According to DFT (PBEsol), CrNF (Cmmm) has an atomic volume of 10.3 Å3/atom.